crystal & system & theory & remark & result \\
\hline
the reaction BH2N(CH3)2* → N(CH3)2* + BH2* on Mo(321) & - & r²SCAN+rVV10//rev-vdW-DF2 & the same calculation in rev-vdW-DF2 missed its lab check & intrinsic activation energy of the surface step, from the adsorbed reactant 0.94 eV; E$_a$,app (from the gas-phase reactant) -1.72 eV \\
*N$_2$H$_4$ → *NH$_2$NH + *H on NH*-precovered Rh(211), 9.4 NH* nm⁻² & 1.07 nm² cell & rev-vdW-DF2 & this method missed its lab check on clean surfaces' barriers; the surface itself rearranges & intrinsic activation energy of the surface step, from the adsorbed reactant 1.06 eV; activation barrier for the back reaction starting from separately adsorbed products 1.24 eV; E$_a$,app (from the gas-phase reactant) 0.34 eV; transition-state energy relative to that on the clean surface, both referenced to the gas phase 1.40 eV \\
bond-breaking step that turns adsorbed CH$_2$NH into adsorbed CH$_2$N plus hydrogen adatom on N/Ti-terminated TiN(100) & - & RPBE//rev-vdW-DF2 & - & intrinsic activation energy of the surface step, from the adsorbed reactant 1.13 eV; E$_a$,app (from the gas-phase reactant) 0.66 eV \\
reaction SiOC(CH3)(CHC(CH3)(O))* → acac* + Si* on Si-terminated CoSi2(111) & acac: acetylacetonate & RPBE//rev-vdW-DF2 & - & intrinsic activation energy of the surface step, from the adsorbed reactant 0.96 eV \\
Ni(CH$_3$CH(CH$_3$)NC(CH$_3$)NC(CH$_3$)CH$_3$)* → Ni* + CH$_3$CH(CH$_3$)NC(CH$_3$)NC(CH$_3$)CH$_3$* on NiAl(110) (mixed Al/Ni termination) & - & RPBE//rev-vdW-DF2 & - & intrinsic activation energy of the surface step, from the adsorbed reactant 0.80 eV \\
dissociation of adsorbed CH$_3$CH(CH$_3$)NC(CH$_3$)NC(CH$_2$)CH$_2$ into adsorbed CH$_3$CH(CH$_2$)NC(CH$_3$)NC(CH$_2$)CH$_2$ and H on Cu(111) & - & r²SCAN+rVV10//rev-vdW-DF2 & the same calculation in rev-vdW-DF2 missed its lab check & intrinsic activation energy of the surface step, from the adsorbed reactant 1.43 eV \\
the reaction AlH(N(CH3)3)* → AlH* + N(CH3)3* on Al/Ir-terminated IrAl(110) & - & RPBE//rev-vdW-DF2 & a bond is so stretched that an adsorbate may be little more than its pieces; the saddle has no imaginary mode on a rigid slab & intrinsic activation energy of the surface step, from the adsorbed reactant 0.94 eV \\
MoO$_2$(NH)Cl* → MoO$_2$(HCl)N* on the Mo/N-terminated β-Mo$_2$N(001) surface & - & r²SCAN+rVV10//rev-vdW-DF2 & the same calculation in rev-vdW-DF2 missed its lab check; the program warned about an electronic state & intrinsic activation energy of the surface step, from the adsorbed reactant 2.50 eV \\
Cu(CH$_3$N(CH$_3$)CH$_2$CH(CH$_2$)O)* → Cu* + CH$_3$N(CH$_3$)CH$_2$CH(CH$_2$)O* on θ-CuAl$_2$(001) (Al termination) & - & rev-vdW-DF2 & this method missed its lab check & intrinsic activation energy of the surface step, from the adsorbed reactant 0.57 eV \\
scission of AlClF$_2$* into AlClF* and F* on γ-TiAl(110) terminated by Al & - & rev-vdW-DF2 & this method missed its lab check & intrinsic activation energy of the surface step, from the adsorbed reactant 0.69 eV; E$_a$,app (from the gas-phase reactant) -1.52 eV \\
the reaction SiOC(CH3)(CHC(CH3)(O))* → acac* + Si* on Si-terminated NiSi2(111) & acac: acetylacetonate & rev-vdW-DF2 & this method missed its lab check & intrinsic activation energy of the surface step, from the adsorbed reactant 1.02 eV \\
CH$_3$I* → CH$_3$* + I* step on the Ni-terminated δ-Ni$_2$Si(100) slab (axes b < a < c) & - & rev-vdW-DF2 & this method missed its lab check & intrinsic activation energy of the surface step, from the adsorbed reactant 0.51 eV; E$_a$,app (from the gas-phase reactant) -0.64 eV \\